Computed values

| crystal | symmetry | system | method | remark | result |
|---|---|---|---|---|---|
| Pt3Cu4 | R3m | - | r2SCAN | - | density of states within about 0.2 eV of the Fermi energy 0.460 states/eV per atom |
| LaOsGe3 | I4mm | (100) surface, 4.4 Å film | PBEsol | - | density of states within about 0.2 eV of the Fermi energy 0.557 states/eV per atom |
| Ag3TeS3(001) surface | P2_1/m | 8.1-Å-thick slab | rev-vdW-DF2 | - | density of states within about 0.2 eV of the Fermi energy 0.309 states/eV per atom |
| NiAuSn3(110) surface | P2_1/c | 9.2-Å-thick slab | r2SCAN+rVV10 | - | density of states within about 0.2 eV of the Fermi energy 0.348 states/eV per atom |
| La6In2Al(10-10) surface | P-62m | 21.9-Å-thick slab | mBEEF | - | density of states within about 0.2 eV of the Fermi energy 1.357 states/eV per atom |
| Cu8P(100) surface | I4/mmm | 7.6-Å-thick slab | r2SCAN | - | density of states within about 0.2 eV of the Fermi energy 0.231 states/eV per atom |
| SrCoGe2 | R-3m | (11-20) surface, 6.0 Å film | PBEsol | - | density of states within about 0.2 eV of the Fermi energy 0.791 states/eV per atom |
| Al5Se8(001) surface | F-43m | 10.4-Å-thick slab | TM | - | density of states within about 0.2 eV of the Fermi energy 0.282 states/eV per atom |
| TaNiSi(11-20) surface | R-3m | 7.7-Å-thick slab | LDA | - | density of states within about 0.2 eV of the Fermi energy 0.786 states/eV per atom |
| MgYNiCu(110) surface | F-43m | 4.6-Å-thick slab | r2SCAN+rVV10 | doubtful: the k-mesh, or the interpolation on it, may be too coarse | density of states within about 0.2 eV of the Fermi energy 0.704 states/eV per atom |
| Ag4In(10-11) surface | R-3m | 5.1-Å-thick slab | LDA | - | density of states within about 0.2 eV of the Fermi energy 0.320 states/eV per atom |
| Ag2Cu3 | P4/mmm | (100) surface, 9.7 Å film | r2SCAN | - | density of states within about 0.2 eV of the Fermi energy 0.314 states/eV per atom |
| SrPdIn(001) surface | Pnma | 16.9-Å-thick slab | PBEsol | - | density of states within about 0.2 eV of the Fermi energy 0.590 states/eV per atom |
| Ba2Cu2BiS5 | C2/m | (010) surface, 6.0 Å film | EV93 | - | density of states within about 0.2 eV of the Fermi energy 0.536 states/eV per atom |
| MgTaNi2 | P4/mmm | (110) surface, 4.3 Å film | r2SCAN+rVV10 | - | density of states within about 0.2 eV of the Fermi energy 0.762 states/eV per atom |
| HfSi2 | - | thin (0001)-oriented layer, ca. 11 Å thick, outermost hafnium exchanged for niobium | HSEsol | - | density of states within about 0.2 eV of the Fermi energy 0.452 states/eV per atom |
| Ti4CrPd3 | P4/mmm | - | HSE06 | - | density of states within about 0.2 eV of the Fermi energy 0.897 states/eV per atom |
| Sc2FeAl4Ge2(100) surface | I4/mmm | 4.0-Å-thick slab | r2SCAN | - | density of states within about 0.2 eV of the Fermi energy 0.345 states/eV per atom; spin polarisation of the electronic states near the Fermi level 8.15 %; largest local spin magnetic moment μ_spin 2.342 μB |
| TaSnSSe3 | Pm | two-dimensional structure, 2-layer-thick film | rVV10 | - | density of states within about 0.2 eV of the Fermi energy 0.383 states/eV per atom |
| MnCu3Al6 | P3m1 | - | r2SCAN | - | density of states within about 0.2 eV of the Fermi energy 0.224 states/eV per atom; spin polarisation of the electronic states near the Fermi level -18.28 %; largest local spin magnetic moment μ_spin 2.511 μB |
| NbMoGe4 | C2/m | (100) surface, 12.5 Å film | HSE03 | - | density of states within about 0.2 eV of the Fermi energy 0.463 states/eV per atom |
| Zr2Ti3Si4(010) surface | P2_1/c | 13.5-Å-thick slab | r2SCAN+SOC | - | density of states within about 0.2 eV of the Fermi energy 0.684 states/eV per atom |
| MgAuCu2(100) surface | I4/mmm | 5.8-Å-thick slab | r2SCAN+SOC | - | density of states within about 0.2 eV of the Fermi energy 0.331 states/eV per atom |
| ZrTiCu(100) surface | P4/nmm | 6.1-Å-thick slab | HSE06 | - | density of states within about 0.2 eV of the Fermi energy 0.795 states/eV per atom |
| Ni3Au2CuSn6(10-10) surface | P-3m1 | 7.0-Å-thick slab | r2SCAN | - | density of states within about 0.2 eV of the Fermi energy 0.550 states/eV per atom |
| CaRuAsF | P4/nmm | (100) surface, 8.1 Å film | HSE06 | - | density of states within about 0.2 eV of the Fermi energy 0.177 states/eV per atom |
| Sc6As5Se(010) surface | C2/m | 5.7-Å-thick slab | r2SCAN+rVV10+SOC | - | density of states within about 0.2 eV of the Fermi energy 0.464 states/eV per atom |
| Ca2Zn3Ge | Pmc21 | (110) surface, 11.4 Å film | HSE06 | - | density of states within about 0.2 eV of the Fermi energy 0.326 states/eV per atom |
| CrIr3(111) surface | Pm-3m | 6.5-Å-thick slab | PBEsol | doubtful | density of states within about 0.2 eV of the Fermi energy 1.105 states/eV per atom; largest local spin magnetic moment μ_spin 1.890 μB |
| ordered Mg0.5Zn0.5Sc(110) surface | P4/mmm | 7.0-Å-thick slab | HSE06 | - | density of states within about 0.2 eV of the Fermi energy 0.724 states/eV per atom |
| Sr2AgAl(100) surface | P2_1/m | 11.9-Å-thick slab | r2SCAN+D3(BJ)-ATM | - | density of states within about 0.2 eV of the Fermi energy 0.651 states/eV per atom |
| Nb2CSb | R-3m | (11-20) surface, 8.2 Å film | HSE06 | - | density of states within about 0.2 eV of the Fermi energy 0.545 states/eV per atom |